Calculated properties

formula	case	functional	remark	ΔE_B(In 1s, initial state) with respect to the pristine-film In average [eV]	initial-state In 1s core-level binding energy shift relative to the same atom in the defect-free structure [eV]
low-density amorphous InGaZnO4 (5.24 g/cm³)	In atom (bonded to 5 O; 2.67 Å from the defect) at interstitial H (charge -1; as a hydroxyl; nearest metals Zn at 2.4 Å, In at 2.7 Å, Zn at 2.8 Å, In at 2.9 Å and In at 2.9 Å)	DFT (r2SCAN)	not checked against measurements; a learned potential made the glass; it may ionize in a larger cell; metals trap two of the electrons, and in HSE06 such forms are almost never as stable as charge +1; without the cell's charged background, about 0.2 eV higher per unit of positive charge; with the core hole its sign may differ	0.14	0.17
In2O3 with an amorphous structure	In atom (neighbours O at 2.07, 2.19, 2.25, 2.26 and 2.59 Å; H at 1.84 Å; nearest metal In at 3.23 Å; 1.84 Å from the defect) at an O vacancy holding two H (charge 0; as two H on metals; the missing O was bonded to 4 In; nearest metals In at 2.0 Å, In at 2.1 Å, In at 2.9 Å, In at 3.2 Å and In at 3.6 Å)	DFT (r2SCAN)	not checked against measurements; a learned potential made the glass; the structure isn't a minimum in HSE06; with the core hole its sign may differ	0.54	0.27
amorphous InZnO_x (In/Zn = 1/1)	In atom (bonded to 6 O; 3.43 Å from the defect) at interstitial H (charge -1; as H on metal; nearest metals Zn at 1.7 Å, In at 1.8 Å, Zn at 2.5 Å, In at 2.8 Å and Zn at 3.3 Å)	DFT (r2SCAN)	not checked against measurements; a learned potential made the glass; usually not the lowest form at this charge; without the cell's charged background, about 0.2 eV higher per unit of positive charge; with the core hole its sign may differ	-0.01	-0.04